DFT results

We ran CCSD(T)//ωB97X-D3(BJ) on the gas-phase dissociation SnCl2(NCMe) → SnCl2 + MeCN (NCMe: acetonitrile) (remark: not checked against measurements) and found that its BDE at 0 K is 0.58 eV.

When the gas-phase dissociation Si(O)HMe → SiHMe + O is calculated with B2GP-PLYP-D3(BJ)//ωB97X-D3(BJ) (remark: not checked against measurements), the BDE at 0 K is 6.50 eV.

When the splitting of a free RhI(CO)₂ molecule into neutral Rh(CO)₂ and I fragments is calculated with r2SCAN-D4//ωB97X-D3(BJ) (remark: not checked against measurements), the BDE at 0 K is 2.75 eV.

We ran ωB97M-V//ωB97X-D3(BJ) on the gas-phase dissociation CH2SH → CH2 + SH (parent molecule: sulfanylmethyl radical) (remark: not checked against measurements) and found that its BDE at 0 K is 3.86 eV.

We ran r2SCAN-D4//ωB97X-D3(BJ) on the splitting of a free SF₂Br molecule into neutral SFBr and F fragments (remark: not checked against measurements) and found that its BDE at 0 K is 2.48 eV.

When the gas-phase dissociation GaCl2(NMe3) → GaCl(NMe3) + Cl is calculated with ωB97M-V//ωB97X-D3(BJ) (remark: not checked against measurements), the BDE at 0 K is 2.62 eV.

We ran CCSD(T)//ωB97X-D3(BJ) on the gas-phase dissociation HfCl(OMe) → HfCl + OCH3 (remark: not checked against measurements; the spin-orbit correction may lower a closed shell slightly too much) and found that its BDE at 0 K is 5.45 eV.

We ran B2GP-PLYP-D3(BJ)//ωB97X-D3(BJ) on the splitting of a free CFCl molecule into neutral CCl and F fragments (remark: not checked against measurements) and found that its BDE at 0 K is 4.84 eV.